{"compound": "Ru_6 cluster on the clean α-MoO3(010) surface", "system": "no chemical reaction with the support", "method": "r2SCAN+rVV10", "remark": "this method missed its lab check", "energy of the heaped or upright form less the flat-lying form [eV]": -0.34}
{"compound": "a 5-atom Sn cluster on Ta(110)", "system": "unreacted with the surface", "method": "RPBE", "remark": "the same calculation in r2SCAN+rVV10 missed its lab check", "energy of the heaped or upright form less the flat-lying form [eV]": 0.73}
{"compound": "Ru5 cluster on Cu(111)", "system": "no chemical reaction with the support", "method": "r2SCAN+rVV10", "remark": "this method missed its lab check; its magnetic state differs between methods", "energy of the heaped or upright form less the flat-lying form [eV]": 0.30}
{"compound": "Cu3 adsorbed on the fluorinated α-Al2O3(0001) surface with 15.3 bridging F atoms per nm²", "system": "no chemical reaction with the support", "method": "PBEsol", "remark": "the same calculation in r2SCAN+rVV10 missed its lab check", "energy of the heaped or upright form less the flat-lying form [eV]": -0.17}
{"compound": "4-atom Al cluster on the TiN(111) surface terminated with a monolayer of NH substituting for the next N layer", "system": "no chemical reaction with the support", "method": "r2SCAN+rVV10", "remark": "this method missed its lab check; an idealized termination", "energy of the heaped or upright form less the flat-lying form [eV]": -0.80}
{"compound": "Au4 cluster on Co(0001)", "system": "no chemical reaction with the support", "method": "RPBE", "remark": "the same calculation in r2SCAN+rVV10 missed its lab check; a larger cell may hold a lower, longer shape", "energy of the heaped or upright form less the flat-lying form [eV]": 0.45}
{"compound": "supported Al_6 cluster on θ-TaN(0001) terminated by a complete NH layer at the next N positions", "system": "no chemical reaction with the support", "method": "r2SCAN+rVV10", "remark": "this method missed its lab check; a lower flat form between the capping groups may have been missed; the program warned about an electronic state; the slab's magnetism may be an artefact; the flat form may be barely stable, or a saddle; an idealized termination", "energy of the heaped or upright form less the flat-lying form [eV]": -7.27}
{"compound": "Mo_3 adsorbed on pristine rutile TiO2(110)", "system": "no chemical reaction with the support", "method": "PBEsol", "remark": "the same calculation in r2SCAN+rVV10 missed its lab check; depends on the slab's thickness", "energy of the heaped or upright form less the flat-lying form [eV]": -0.01}
{"compound": "Cu_4 cluster on a 1T-PtSe2 monolayer", "system": "no chemical reaction with the support", "method": "PBEsol", "remark": "the same calculation in r2SCAN+rVV10 missed its lab check", "energy of the heaped or upright form less the flat-lying form [eV]": 0.09}
{"compound": "a 3-atom In cluster on monolayer WSe2", "system": "unreacted with the surface", "method": "PBEsol", "remark": "the same calculation in r2SCAN+rVV10 missed its lab check", "energy of the heaped or upright form less the flat-lying form [eV]": 0.31}
{"compound": "Mo_3 cluster on a 1T-HfS2 monolayer", "system": "no chemical reaction with the support", "method": "rev-vdW-DF2", "remark": "the same calculation in r2SCAN+rVV10 missed its lab check; rests on an intact structure that is metastable against reacting with the surface", "energy of the heaped or upright form less the flat-lying form [eV]": -0.28}
{"compound": "Ag2 cluster adsorbed on monolayer WS2", "system": "no chemical reaction with the support", "method": "r2SCAN+rVV10", "remark": "this method missed its lab check", "energy of the heaped or upright form less the flat-lying form [eV]": 0.03}
{"compound": "Ir5 cluster on Mo(110)", "system": "no chemical reaction with the support", "method": "RPBE", "remark": "the same calculation in r2SCAN+rVV10 missed its lab check", "energy of the heaped or upright form less the flat-lying form [eV]": 2.65}
{"compound": "a 2-atom Pt cluster on bare TaC(100)", "system": "unreacted with the surface", "method": "r2SCAN+rVV10", "remark": "this method missed its lab check", "energy of the heaped or upright form less the flat-lying form [eV]": 1.85}
{"compound": "Al_5 supported on non-terminated Ge(100) with a p(2×2) buckled-dimer structure", "system": "no chemical reaction with the support", "method": "rev-vdW-DF2", "remark": "the same calculation in r2SCAN+rVV10 missed its lab check; a much lower form may have been missed; rests on an intact structure that is metastable against reacting with the surface; the flat form isn't level", "energy of the heaped or upright form less the flat-lying form [eV]": 1.25}
{"compound": "Au4 cluster adsorbed on clean MgO(100)", "system": "no chemical reaction with the support", "method": "PBEsol", "remark": "the same calculation in r2SCAN+rVV10 missed its lab check; the flat form isn't level", "energy of the heaped or upright form less the flat-lying form [eV]": -0.62}
{"compound": "In5 cluster on H-terminated Si(111) (one H per top Si atom)", "system": "no chemical reaction with the support", "method": "rev-vdW-DF2", "remark": "the same calculation in r2SCAN+rVV10 missed its lab check; a larger cell may hold a lower, longer shape; rests on an intact structure that is metastable against reacting with the surface; the flat form may be barely stable, or a saddle", "energy of the heaped or upright form less the flat-lying form [eV]": -0.17}
{"compound": "a 4-atom Ag cluster on bare WC(0001), ending in W", "system": "unreacted with the surface", "method": "RPBE", "remark": "the same calculation in r2SCAN+rVV10 missed its lab check; a larger cell may hold a lower, longer shape", "energy of the heaped or upright form less the flat-lying form [eV]": 0.28}
{"compound": "Ag4 cluster on freestanding monolayer MoS2 with one in 16 top S atoms missing", "system": "no chemical reaction with the support", "method": "rev-vdW-DF2", "remark": "the same calculation in r2SCAN+rVV10 missed its lab check; the flat form isn't level", "energy of the heaped or upright form less the flat-lying form [eV]": -0.23}
{"compound": "Co4 cluster adsorbed on clean GaN(10-10)", "system": "no chemical reaction with the support", "method": "HSE06+D3(BJ)//r2SCAN+rVV10", "remark": "the same calculation in r2SCAN+rVV10 missed its lab check; the program warned about an electronic state; the flat form isn't level", "energy of the heaped or upright form less the flat-lying form [eV]": 0.64}
{"compound": "a 6-atom W cluster on Ru(0001)", "system": "unreacted with the surface", "method": "r2SCAN+rVV10", "remark": "this method missed its lab check; a larger cell may hold a lower, longer shape; the program warned about an electronic state", "energy of the heaped or upright form less the flat-lying form [eV]": 1.07}
{"compound": "supported Ta_3 cluster on bare m-HfO2(-111)", "system": "no chemical reaction with the support", "method": "r2SCAN+rVV10", "remark": "this method missed its lab check", "energy of the heaped or upright form less the flat-lying form [eV]": 2.34}
{"compound": "Sn_6 cluster on α-cristobalite SiO2(101) with 4.9 single silanols per nm²", "system": "no chemical reaction with the support", "method": "HSE06+D3(BJ)//r2SCAN+rVV10", "remark": "the same calculation in r2SCAN+rVV10 missed its lab check; the flat form isn't level", "energy of the heaped or upright form less the flat-lying form [eV]": -1.32}
{"compound": "4-atom Pt cluster on clean W2N(001) in the tetragonal β-Mo2N structure type", "system": "no chemical reaction with the support", "method": "RPBE", "remark": "the same calculation in r2SCAN+rVV10 missed its lab check; rests on an intact structure that is metastable against reacting with the surface; the surface is metastable, as it has a lower form", "energy of the heaped or upright form less the flat-lying form [eV]": 1.98}
{"compound": "Ru5 cluster adsorbed on clean AlN(10-10)", "system": "no chemical reaction with the support", "method": "r2SCAN+rVV10", "remark": "this method missed its lab check; a larger cell may hold a lower, longer shape", "energy of the heaped or upright form less the flat-lying form [eV]": 0.22}
{"compound": "Sb_4 on graphene", "system": "no chemical reaction with the support", "method": "r2SCAN+rVV10", "remark": "this method missed its lab check", "energy of the heaped or upright form less the flat-lying form [eV]": -1.68}
{"compound": "Au3 cluster on Ag(111)", "system": "no chemical reaction with the support", "method": "RPBE", "remark": "the same calculation in r2SCAN+rVV10 missed its lab check", "energy of the heaped or upright form less the flat-lying form [eV]": 0.43}
{"compound": "Cu_4/ZnO(10-10) (wurtzite, bare surface)", "system": "no chemical reaction with the support", "method": "r2SCAN+rVV10", "remark": "this method missed its lab check; the flat form isn't level", "energy of the heaped or upright form less the flat-lying form [eV]": 0.55}
{"compound": "3-atom Rh nanocluster on ML h-BN", "system": "no chemical reaction with the support", "method": "r2SCAN+rVV10", "remark": "this method missed its lab check", "energy of the heaped or upright form less the flat-lying form [eV]": -0.11}
{"compound": "Ir2 cluster adsorbed on clean RuO2(110)", "system": "no chemical reaction with the support", "method": "RPBE", "remark": "the same calculation in r2SCAN+rVV10 missed its lab check; rests on an intact structure that is metastable against reacting with the surface; the slab's magnetism may be an artefact", "energy of the heaped or upright form less the flat-lying form [eV]": 1.44}